Crystal & Space group & Functional & Energy of formation [eV per atom] \\
\hline
NbZnN & P4mm, tetragonal & r2SCAN & -0.58 \\